## Sr2Cu5Zn4 [Fmmm, orthorhombic]
r2SCAN results
states at the Fermi level: 0.38 per eV per atom

## TaAuZn [P4/nmm, tetragonal]
r2SCAN results
states at the Fermi level: 0.36 per eV per atom

## Ni8Pt2Ge [C2/m]
r2SCAN results
states at the Fermi level: 1.00 per eV per atom

## ordered La3AsTe0.5S1.5 [C2/m, monoclinic]
r2SCAN+rVV10 results
states at the Fermi level: 0.41 per eV per atom

## HfCo2SiB [I4mm]
r2SCAN results
states at the Fermi level: 0.46 per eV per atom

## Ta5Nb6W [Immm]
r2SCAN results
states at the Fermi level: 1.20 per eV per atom

## MgAg3Zn2 [Cmmm, orthorhombic]
r2SCAN results
states at the Fermi level: 0.23 per eV per atom

## Y3Pd4Ge4 [Immm, orthorhombic]
r2SCAN results
states at the Fermi level: 0.55 per eV per atom

## La11Ag9Au4 [Cmmm, orthorhombic]
r2SCAN results
states at the Fermi level: 0.78 per eV per atom

## Sr2YPt4Ga3 [P-4m2, tetragonal]
r2SCAN results
states at the Fermi level: 0.55 per eV per atom

## Ba2MgRh4Sb3 [P-4m2, tetragonal]
r2SCAN results
states at the Fermi level: 0.70 per eV per atom

## In6Sn5 [C2/m, monoclinic]
r2SCAN results
states at the Fermi level: 0.45 per eV per atom

## ordered CrAs0.75P0.25 [Pmm2, orthorhombic]
r2SCAN results
states at the Fermi level: 0.33 per eV per atom

## Zr2RhIrGe2 [Pmc21]
r2SCAN results
states at the Fermi level: 0.60 per eV per atom

## YMgNi2Ga2 [P-3m1]
r2SCAN results
states at the Fermi level: 0.62 per eV per atom

## CaMg14Ga [Amm2, orthorhombic]
r2SCAN results
states at the Fermi level: 0.43 per eV per atom